Simulation summary

According to rVV10, gray Se (+1% biaxial strain parallel to (0001)) (remark: without LO-TO splitting) has a maximum zone-center phonon frequency (no LO-TO splitting) of 195 cm⁻¹. In experiments on unstrained Se (trigonal, P3121), the highest zone-centre phonon is 237 cm⁻¹ (A1 Raman).
According to DFT (PBEsol), HfAl (space group P4/mmm) (on the lattice of TiAl) (remark: without LO-TO splitting) has a maximum zone-center phonon frequency (no LO-TO splitting) of 350 cm⁻¹.
At the PET-OMat-S (machine-learned potential) level, Al$_3$BN$_6$Sc$_2$ (space group Cm) (remark: without LO-TO splitting) shows a maximum zone-center phonon frequency (no LO-TO splitting) of 967 cm⁻¹.
At the r2SCAN meta-GGA level, B$_2$Hf (space group P6/mmm) (lattice parameters set to TaB$_2$ values) (remark: without LO-TO splitting) shows a maximum zone-center phonon frequency (no LO-TO splitting) of 862 cm⁻¹.